Computed values

[HSE06 hybrid DFT] zinc-blende SiGe (F-43m), interstitial Zn, an ordered alloy, net spin 1 μB at charge +1 and 0 μB at charge 0 (remark: such energies were too low in their lab check): vertical emission energy for radiative electron capture at charge state +1 = 0.53 eV, vertical absorption energy for exciting an electron from the defect at charge 0 to the conduction band = 0.56 eV, vertical PL energy, valence band hole captured by the defect at q = 0 = 0.53 eV, vertical photoionization energy for hole emission from charge state +1 = 0.56 eV
[r2SCAN+rVV10] CF₂ on the bare TiN(100) surface, coverage 0.86 per nm², intact: E_def(surface) = 0.50 eV, adsorbate distortion energy = 0.72 eV, interaction energy of the deformed adsorbate and surface = -3.63 eV, Ec^nl contribution to E_ads = -0.22 eV, ZPE change on adsorption = 0.07 eV, highest harmonic vibrational frequency of the adsorbate = 1062 cm⁻¹
[scalar-relativistic LDA] isolated neutral Ru–Cd atom pair, lowest electronic state found, relative to the separate atoms (remark: not checked against measurements): energy relative to the separated atoms at R = 2.4 Å = -0.905 eV, energy relative to the separated atoms at R = 2.6 Å = -1.004 eV
[transition-state theory on r2SCAN+rVV10] amorphous Si3N4 with 4.3 NH2 and 4.3 NH per nm², reaction [C5H7O2]* + Mo(CO)6 → [C5H7O2]Mo(CO)5* + CO at a full inhibitor layer of acetylacetone (enol) (bound by Hacac + NH2* → C5H7O2* + NH3; 3.4 per nm²), less one molecule per cell,, 1.16 nm² cell, gas at 10 Pa (remark: not checked against measurements; an unconfirmed saddle; its edge-sharing tetrahedra may be unusually reactive; one patch of a glass that a learned potential made; the slab has a lower form; with estimated vibrations): common logarithm of the net per-site reaction rate in s⁻¹ at 150 °C, competition from other reactions ignored = -7.8, common logarithm of the net per-site reaction rate in s⁻¹ at 250 °C, competition from other reactions ignored = -6.3, common logarithm of the net per-site reaction rate in s⁻¹ at 350 °C, competition from other reactions ignored = -5.3
[RPBE + Boltzmann transport] Ta2Be (I4/mcm) (remark: the same calculation in r2SCAN missed its lab check; the mean free path is too short for Boltzmann transport to be reliable): electron-phonon resistivity at 673 K along [100] = 96.9 μΩ·cm, c-axis phonon-limited resistivity at 673 K = 58.9 μΩ·cm, direction-averaged phonon-limited resistivity at 673 K = 79.7 μΩ·cm
[ωB97M-V//ωB97X-D3(BJ)] the gas-phase dissociation SnClBr3⁻ → SnBr3 + Cl⁻ (remark: not checked against measurements): 0 K dissociation energy = 2.46 eV
[LAK on r2SCAN geometries] a-InGaZnO₄ (low density, 5.53 g/cc), In atom (bonded to 6 O; 3.60 Å from the defect) at an O vacancy holding two H (charge 0; as two H on metals; the missing O was bonded to 3 In and 1 Ga; nearest metals Ga at 1.9 Å, In at 2.3 Å, In at 2.4 Å, In at 2.8 Å and In at 3.6 Å) (remark: such values missed their lab check, which had only other elements; a learned potential made the glass; includes a lasting rearrangement of the glass; the sign means little, as η is near 1): ¹¹⁵In NMR quadrupolar coupling parameter C_Q = -213 MHz
[RPBE] aluminum at the Σ7 (213̄0)[0001] symmetric tilt grain boundary in hcp ruthenium, one solute atom per 0.61 nm² (remark: only its sign in r2SCAN was checked against measurements; the host has moments that may be an artifact): change in ideal work of separation per segregant atom, Rice-Wang thermodynamic model, segregant remaining at its as-fractured site (negative if embrittling) = -0.26 eV
[one-shot HSE06 on r2SCAN+rVV10 orbitals and geometries] free-standing (100) film of 6 cation layers cut from body-centred tetragonal (P42/mnm) AlN, indexed on a 5.3 × 5.3 × 3.1 Å cell, bare (remark: not checked against measurements; the k-mesh can miss a band edge): bulk-referenced electron affinity (average of the two surfaces) = 1.58 eV
[DD-RSH-CAM] o-HfO₂ (Pca2₁, #29), Ag-for-Hf substitution: zero-phonon energy for electron capture at a centre of charge -2 = 3.62 eV, relaxation energy for electron capture in charge state -2 = 1.20 eV, avg. phonon energy (e⁻ capture at q = -2) = 69 meV, lower limit of the Huang-Rhys parameter for electron capture at q = -2 = 17.5, classical NMP barrier (e⁻ capture, initial charge state -2) = 1.22 eV, Eem (radiative e⁻ capture, initial charge -2) = 2.42 eV
[transition-state theory on PBEsol] single Pt adatom at an A-type step on Pt(111) (remark: the same calculation in r2SCAN+rVV10 missed its lab check on barriers): rate constant k(25 °C) per path for descent of the step by hopping = 29000 s⁻¹, rate constant k(100 °C) per path for descent of the step by hopping = 1.1e+06 s⁻¹, rate constant k(250 °C) per path for descent of the step by hopping = 6.5e+07 s⁻¹, rate constant k(400 °C) per path for descent of the step by hopping = 6.3e+08 s⁻¹
[optB88-vdW//rev-vdW-DF2] cyclo-CH₂CH₂CH₂CH₂CH₂CH₂CHCH adsorbed on the Al/Ir-terminated IrAl(110) surface (remark: the same calculation in rev-vdW-DF2 missed its lab check on binding energies): G_ads (harmonic), 10 Pa, 200 °C = -0.15 eV, G_ads (harmonic), 10 Pa, 300 °C = 0.14 eV, G_ads (harmonic), 10 Pa, 400 °C = 0.42 eV
[transition-state theory on rev-vdW-DF2//r2SCAN+rVV10] a-MoO₃ with 4.1 OH/nm² (Mo native oxide model), reaction Hf(NMe2)4 → Hf(NMe2)3* + NMe2* (Hf(NMe2)4 = tetrakis(dimethylamido)hafnium) at a full inhibitor layer of (dimethylamino)trimethylsilane (bound by SiMe3(NMe2) + H* → SiC3H9* + C2H7N; 2.7 per nm²), 1.46 nm² cell, gas at 10 Pa (remark: not checked against measurements; a surface atom is drawn up, over an unknown barrier; from a constrained structure, not a true saddle; one patch of a glass that a learned potential made; the product can fall back, so it assumes a further step that takes 1 s; with estimated vibrations): common logarithm of the net per-site reaction rate in s⁻¹ at 150 °C, competition from other reactions ignored = -13.0, common logarithm of the net per-site reaction rate in s⁻¹ at 250 °C, competition from other reactions ignored = -13.6, common logarithm of the net per-site reaction rate in s⁻¹ at 350 °C, competition from other reactions ignored = -14.0
[rev-vdW-DF2//r2SCAN+rVV10] adsorbate-free amorphous Al₂O₃, reaction Al* + HCOOH(g) → Al(HCOO)* + H* (on O) at a top Al atom (originally bonded to 3 O), 1.11 nm² cell (remark: not checked against measurements; one patch of a glass that a learned potential made): energy of reaction for ligand uptake = -2.51 eV
[r2SCAN+rVV10] silanol-terminated alpha-cristobalite SiO₂ (101) surface, 4.9 OH nm⁻², all single silanols, etch step (*NH)2(*O)SiF + H(g) → (*NH)(*O)SiHF + *NH• (H• breaking the Si-N back bond, from the Si side; NH in place of two of the site's O neighbours), 1.63 nm² cell (remark: not checked against measurements): ΔE_ads before reaction (negative if bound) = -0.09 eV
[ωB97X-D3(BJ)] gaseous HfCl3(NHtBu)⁻, doublet, anion of: (tert-butylamido)trichlorohafnium: zero point energy (ZPE) = 3.822 eV